Crystal	Space group	System	Functional	Remark	Result
gallium nitride (GaN)	-	Sc(Ga)-Mn(Ga) complex, charge +2, spin 1, about Cs symmetry, nucleus: Ga with 4 N at 1.92 to 2.06 Å, 3.27 Å from the atom with the most spin, mean of 2 alike	r2SCAN on HSE06 geometries	-	quadrupole coupling eQVzz/h of ⁶⁹Ga 30.4 MHz; net spin on the atom (in its Voronoi cell) 0.008 electrons
HZO (HfZrO₄)	No. 7	Y(Hf)-Ta(Hf) complex, ferroelectric orthorhombic phase with alternating (001) planes of Hf and Zr, q = 0	r²SCAN	such values missed their lab check	initial-state O 1s binding-energy shift from the perfect crystal (one atom 4.0 Å from the defect's centre) -0.16 eV
Mo(110) + 0.5 ML O (3-fold hollow, 2×1)	-	one impact of a neutral 50 eV Ar atom, incident along the normal, on a line that passes 0.97 Å from Mo 0.1 Å below the top and 1.70 Å from Mo at the top, slab at 0 K	r2SCAN molecular dynamics	one trajectory, not a mean	kinetic energy of the atoms that stay (at the run's end, after 700 fs) 7.05 eV; gain in potential energy (at the run's end, after 700 fs) 7.29 eV; energy carried off by the damping that stands for the surrounding solid (at the run's end, after 700 fs) 30.39 eV
scandium trialuminide (Al₃Sc)	No. 221	Cu3Au-type structure, (111) biaxial tension, in-plane strains equal, out-of-plane direction relaxed	r²SCAN	past the first instability in r2SCAN	mean in-plane true stress (at 24% biaxial strain) 14.1 GPa; mean in-plane true stress (at 26% biaxial strain) 13.6 GPa
Ga-Zn-O in the amorphous phase (Ga:Zn at. ratio 1:1)	-	Zn atom (bonded to 4 O; 3.90 Å from the defect) at interstitial H (charge -1; as H on metal; nearest metals Zn at 1.6 Å, Zn at 1.7 Å, Ga at 3.2 Å, Ga at 3.2 Å and Ga at 3.5 Å)	LAK on r2SCAN geometries	such values missed their lab check; a learned potential made the glass; usually not the lowest form at this charge; includes a lasting rearrangement of the glass	quadrupole coupling C_Q of ⁶⁷Zn 25.5 MHz
gaseous Mo(N(CH3)2)I3	-	-	PW6B95-D3(BJ)//ωB97X-D3(BJ)	the singlet is spin-contaminated, so the true gap may be twice this	energy of the singlet relative to the triplet 26.9 kJ/mol
rearranged, initially bare β-Ga₂O₃(010) with 7.3 O/nm² each replaced by 2 F	-	simulation cell with a 1.37 nm² cross-section parallel to the surface	rev-vdW-DF2//r2SCAN+rVV10	a rebuilt layer, which a real surface needn't reach	shift of the vacuum level from the unmodified surface (against the potential deep in the slab) 0.71 eV
amorphous In-Ga-Zn oxide (In:Ga:Zn = 5:1:6)	-	Zn atom (bonded to 4 O; to 5 O without the defect; 2.78 Å from the defect) at an O vacancy holding two H (charge 0; as two H on metals; the missing O was bonded to 1 In and 2 Zn; nearest metals Zn at 1.9 Å, In at 2.1 Å, Zn at 2.1 Å, Zn at 2.8 Å and Zn at 3.0 Å)	r²SCAN	not checked against measurements; a learned potential made the glass; includes a lasting rearrangement of the glass; with the core hole its sign may differ	initial-state Zn 1s binding-energy shift (relative to its element's mean in the defect-free film) 0.28 eV; initial-state Zn 1s binding-energy shift (relative to the same atom without the defect) 0.19 eV
tetragonal strontium titanate	No. 140	point defect V(Ti), net spin moment: 0 μB for charge -2, 1 μB for charge -3, metastable defect configuration for charge -2	HISS	one charge is never the lowest (negative U); one vibration describes it poorly; depends on the cell's size; may include a distortion of the host itself; from an extrapolated curve; such values missed their lab check	Huang Rhys factor (charge -2, from the geometry of charge -3) 56; Huang Rhys factor (charge -3, from the geometry of charge -2) 160
amorphous indium scandium oxide (In:Sc = 5:1 in atomic ratio) with interstitial hydrogen	-	site-averaged	HSE06	a learned potential made the glass; not checked against measurements	lowest single-hop barrier (charge +1, the proton moves to another O) 0.64 eV
silicon (Si)	-	Sn(Si)-Se(Si) complex, N↑ − N↓ equivalent to 1 μB at q = +1 and 0 μB at q = 0	DD-r2SCAN	from an extrapolated curve; such barriers missed their lab check, and real ones can be far lower	classical capture barrier from the configuration-coordinate curves (electron capture at charge +1) 1.42 eV
monoclinic hafnium oxide	No. 14	Zr(Hf)-Sn(Hf) complex, net charge -2 e	r²SCAN	such values missed their lab check, which had only other elements	initial-state Hf 4f binding-energy shift from the perfect crystal (one atom 3.1 Å from the defect's centre) -0.46 eV